Computed values

transition-state theory on optB88-vdW//r²SCAN+rVV10 run on bare Ru(0001), reaction Hf(NMe2)4 → C8H23HfN4* + H* (by C-H scission; Hf(NMe2)4 = tetrakis(dimethylamido)hafnium) at a full inhibitor layer of hexafluoroacetylacetone (enol) (bound by Hhfac → C5HO2F6* + ½ H2; 2.5 per nm²), 1.57 nm² cell, gas at 10 Pa (remark: not checked against measurements; a product has no bond to the surface, and might desorb; the inhibitors move aside, over an unknown barrier; with estimated vibrations) finished: log10 of the reverse rate constant in s⁻¹ at 250 °C = 1.2
transition-state theory on rev-vdW-DF2//r²SCAN+rVV10 run on OH-terminated amorphous SiO₂ (4.1 OH nm⁻²), reaction [C4H9O3P]H* + HfCl4 → [C4H9O3P]HfCl3* + HCl at a full inhibitor layer of butylphosphonic acid (bound by BuPO3H2 + OH* → PC4H10O3* + H2O; 3.4 per nm²), at a gas pressure of 10 Pa, in a 1.45 nm² simulation cell (remark: not checked against measurements; a chelated product may be lower; an unconfirmed saddle; one patch of a glass that a learned potential made; the slab has a lower form; with estimated vibrations) finished: log10 of the reverse rate constant in s⁻¹ at 250 °C = 12.0
transition-state theory on rev-vdW-DF2//r²SCAN+rVV10 run on OH-terminated amorphous HfO₂ (6.7 OH nm⁻²), reaction O-H* + Hf(MeCp)2Me2 → O-Hf(MeCp)2Me* + CH4 (Hf(MeCp)2Me2 = dimethylbis(methylcyclopentadienyl)hafnium) at a full inhibitor layer of bis(dimethylamino)dimethylsilane (bound by SiMe2(NMe2)2 + H* → SiC4H12N* + C2H7N; 1.7 per nm²), at a gas pressure of 10 Pa, in a 1.19 nm² simulation cell (remark: not checked against measurements; one patch of a glass that a learned potential made; with estimated vibrations) finished: log10 of the reverse rate constant in s⁻¹ at 250 °C = -14.0, E_a for desorption of the gaseous product (Arrhenius, 250 °C) = 0.11 eV, log10 k in s⁻¹ for the product desorption step at 250 °C = 11.9, base-10 logarithm of the reactive sticking coefficient, 250 °C = -20.1
transition-state theory on optB88-vdW//r²SCAN+rVV10 run on bare TiN(100), reaction [C2H5O]* + MoO2Cl2 → Cl* + [C2H5O]MoO2Cl at a full inhibitor layer of ethanol (bound by EtOH → C2H5O* + ½ H2; 6.7 per nm²), 1.78 nm² cell, gas at 10 Pa (remark: not checked against measurements; with estimated vibrations) finished: log10 of the reverse rate constant in s⁻¹ at 400 °C = 9.8, base-10 logarithm of the reactive sticking coefficient, 400 °C = -14.2